Calculated properties

Al4NP2As [P-4m2] was studied in DFT-PBEsol, where its bulk modulus B equals 98 GPa.
Within PBE0, trigonal YTlPbI₆ [P312] is found to have a computed minimum direct band gap of 4.631 eV.